crystal; symmetry; system; theory; energy relative to the unstrained cell [meV/atom]; mean in-plane stress, positive in tension [GPa]
Heusler AlPd2Zr; -; (001) plane strained biaxially by +2%; MACE-MPA-0 (machine-learned potential); 1.917; 1.082
Sc3La2P4As; Imm2, orthorhombic; (010) plane strained biaxially by +1.6%; CHGNet 0.3.0 (machine-learned potential); 5.264; 2.078